Calculated properties

r2SCAN meta-GGA predicts that Pd₂Dy₅Sb (space group I4/mcm, tetragonal) has a mass per unit volume of 9.40 g/cm3, a decomposition energy ΔEd (compound minus competing phases) of 1 meV atom⁻¹ and an electronic DOS g(EF) of 0.61 per eV per atom.
DFT (PBE) predicts that Pa3As4 (space group I-43d) has a mass per unit volume of 10.48 g/cm3, a decomposition energy ΔEd (compound minus competing phases) of -32 meV atom⁻¹, an E_coh of 5.72 eV atom⁻¹ and an electronic DOS g(EF) of 1.81 per eV per atom.
r²SCAN+rVV10 predicts that CsIrPtGe3 (space group P3m1) has a mass per unit volume of 9.01 g/cm3, a decomposition energy ΔEd (compound minus competing phases) of 179 meV atom⁻¹, an E_coh of 4.66 eV atom⁻¹ and an electronic DOS g(EF) of 0.56 per eV per atom.
r2SCAN meta-GGA predicts that AlV₂B₅ (space group R3̄m, rhombohedral) has a mass per unit volume of 4.48 g/cm3, an E_coh of 6.04 eV atom⁻¹ and an electronic DOS g(EF) of 0.369 per eV per atom.
r²SCAN+rVV10 predicts that PbPdHf (space group Amm2, orthorhombic) has a mass per unit volume of 12.55 g/cm3, an E_coh of 5.12 eV atom⁻¹ and an electronic DOS g(EF) of 0.704 per eV per atom.
r2SCAN meta-GGA predicts that Ru₂Th (space group Fd3̄m, cubic) has a mass per unit volume of 12.94 g/cm3, a decomposition energy ΔEd (compound minus competing phases) of 57 meV atom⁻¹, an E_coh of 6.47 eV atom⁻¹ and an electronic DOS g(EF) of 1.24 per eV per atom.
r2SCAN meta-GGA predicts that double perovskite NbScBa₂O₆ has a mass per unit volume of 6.04 g/cm3, a decomposition energy ΔEd (compound minus competing phases) of -88 meV atom⁻¹ and an E_coh of 6.56 eV atom⁻¹.
DFT (PBE) predicts that B2 PdBe (space group Pm-3m) has a mass per unit volume of 8.47 g/cm3, a decomposition energy ΔEd (compound minus competing phases) of -139 meV atom⁻¹, an E_coh of 4.30 eV atom⁻¹ and an electronic DOS g(EF) of 0.44 per eV per atom. Measurements on it find a density of 8.54 g/cm³ (X-ray density).
r2SCAN meta-GGA predicts that TiRb₄O₄ (space group C2/c, monoclinic) has a mass per unit volume of 3.85 g/cm3 and an E_coh of 4.33 eV atom⁻¹.
r²SCAN+rVV10 gives Zn(OH)2 (space group P-3m1) a mass per unit volume of 4.18 g/cm3, a decomposition energy ΔEd (compound minus competing phases) of 17 meV atom⁻¹ and an E_coh of 3.70 eV atom⁻¹. Measurements on it find a density of 4 g/cm³ (CdI2 type (C6), high-pressure form, powder, synthesised above 120 kbar at 400 C).
r2SCAN meta-GGA gives thenardite-type silver(I) sulfate a mass per unit volume of 5.41 g/cm3 and an E_coh of 3.83 eV atom⁻¹. Measurements on it find a density of 5.45 g/cm³ (orthorhombic).
r2SCAN meta-GGA gives AgBaSF (space group Cmme, orthorhombic) a mass per unit volume of 5.51 g/cm3, a decomposition energy ΔEd (compound minus competing phases) of -35 meV atom⁻¹ and an E_coh of 4.45 eV atom⁻¹.
r²SCAN+rVV10 gives Ga₂BaSiTe₆ (space group I422, tetragonal) a mass per unit volume of 5.07 g/cm3, a decomposition energy ΔEd (compound minus competing phases) of 23 meV atom⁻¹ and an E_coh of 3.47 eV atom⁻¹.
r2SCAN meta-GGA gives LaTeF (space group P6̄m2, hexagonal) a mass per unit volume of 6.48 g/cm3 and an E_coh of 5.43 eV atom⁻¹.
r2SCAN meta-GGA gives GdCs₅O₄ (space group Cmc2₁, orthorhombic) a mass per unit volume of 4.97 g/cm3, a decomposition energy ΔEd (compound minus competing phases) of 57 meV atom⁻¹ and an E_coh of 3.62 eV atom⁻¹.
r²SCAN+rVV10 predicts that ThNI (thorium nitride iodide) (space group R3̄m, rhombohedral) has a mass per unit volume of 7.85 g/cm3 and an E_coh of 6.16 eV atom⁻¹.